First-principles data

Calculations on Heusler LiPd2Ga (Fm-3m) with r2SCAN, for the best-conducting or the mean polarisation (remark: above a zero of ε1 at 4.61 eV that is too damped to count) yield a lowest plasmon energy ħω_p (highest-conductivity or averaged polarization) of 16.73 eV.

With phonons alone in PBEsol, at 300 K, we obtain for intermetallic HfZrAu (I4mm, no. 107) an electron MFP at 300 K of 7.4 nm.

With r2SCAN, we obtain for Cs3AgO (R-3) a static dielectric constant of 9.1.

Calculations on Ba₂LaAg₅S₆ (barium lanthanum silver sulfide) (C2/m, no. 12) with r2SCAN yield a density of 5.66 g/cc, a formation energy ΔEcp relative to the most competing phases of -18 meV/atom and an E_coh of 4.13 eV per atom.